Calculated properties

1. Ga3P2As [P3m1], (11-20) surface, 7.8 Å film: PBEsol mean distance to the nearest neighbour 2.350 Å, distance between the film's outermost nuclei 6.596 Å, shortest distance between two atoms 2.320 Å